Computed values

Task: estimate the LAK on r2SCAN geometries result for an O atom (bonded to 3 In and 1 Zn; 3.36 Å from the defect) at an O vacancy (charge +2; the missing O was bonded to 2 In and 2 Zn; nearest metals Zn at 2.2 Å, In at 2.4 Å, In at 2.4 Å, Ga at 3.0 Å and Zn at 3.5 Å) in am-InGaZnO4 (remark: such values missed their lab check; a learned potential made the glass; includes a lasting rearrangement of the glass).
Answer: ¹⁷O quadrupole coupling C_Q (eQV_zz/h) 1.93 MHz